Q: What does HSE06 hybrid DFT give for Bi on a lattice site adjacent to a monovacancy in diamond cubic Si [#227] (charge 0, spin 1/2, about Cs symmetry, nucleus: Si with 3 Si at 2.34 to 2.35 Å and 1 Bi at 2.71 Å, 4.57 Å from the atom with the most spin) (remark: the ground state is unsure; may be spin-contaminated)?
A: The Voronoi spin population of the atom is -0.076 electrons, the s-orbital spin population in the atom's PAW sphere is -0.005 electrons and the spin-up minus spin-down p occupation in the atom's PAW sphere is -0.030 electrons.

Task: estimate the HSE06 hybrid DFT result for a substitutional Ti impurity at the Hf site adjacent to a substitutional Zr impurity at the Hf site in hafnium oxide (HfO₂) [#29] (charge -1, spin 1/2, about C1 symmetry, nucleus: Hf with 7 O at 2.05 to 2.26 Å, 3.54 Å from the atom with the most spin) (remark: the electron may be partly the host's own).
Answer: Voronoi spin population of the atom 0.000 electrons

Q: What does PBEsol on HSE06 geometries give for Mo at an interstitial site in 4H-SiC (4H polytype, charge +3, spin 3/2, about C3v symmetry, nucleus: Si with 4 C at 1.87 to 1.88 Å, 3.97 Å from the atom with the most spin, mean of 3 alike) (remark: the ground state is unsure)?
A: The Voronoi spin population of the atom is 0.014 electrons.

Q: What does PBEsol on HSE06 geometries give for Mn at an interstitial site in zinc-blende SiGe (an ordered alloy, charge +1, spin 2, about C3v symmetry, nucleus: Mn with 4 Si at 2.40 to 2.52 Å and 6 Ge at 2.81 to 2.83 Å, part of the defect and with the most spin)?
A: The Voronoi spin population of the atom is 3.201 electrons.